When ZnY4Te3 (Cmmm, no. 65) is calculated with r2SCAN+rVV10, from the optical spectrum, the Drude plasma frequency is 2.48 eV.
When MoSc2 (P4/nmm, no. 129) (wavelength: 633, thickness: 10) is calculated with PBEsol, from the optical spectrum, the Drude plasma frequency is 3.21 eV.
When Ca2Au3Ga2 (Cmcm) (wavelength: 555, thickness: 200) is calculated with PBEsol, from the optical spectrum, the Drude plasma frequency is 3.96 eV.
We ran r2SCAN, from the optical spectrum on Tb4GeTe3 (Cmmm) and found that its Drude plasma frequency is 3.57 eV.